Task: estimate the PBEsol on HSE06 geometries result for a complex of substitutional Ti on the Mg site and substitutional Al on the Mg site in MgO (magnesium monoxide) (charge +1, spin 1, about C2v symmetry, nucleus: Mg with 6 O at 2.09 to 2.30 Å, 2.98 Å from the atom with the most spin, mean of 2 alike) (remark: the isotropic part lacks core polarization).
Answer: isotropic hyperfine constant a(²⁵Mg) -0.36 MHz and b(²⁵Mg) = (A∥ − a)/2 -0.22 MHz